DFT results

Crystal  Symmetry  System  Method  Volume [Å³ per atom]
tetragonal YInAl2N4  I-4  +4.5% equibiaxial strain in (001)  hybrid DFT (HSE06)  13
tetragonal Li2HfZnIn2  I4mm  -  r²SCAN+SOC  18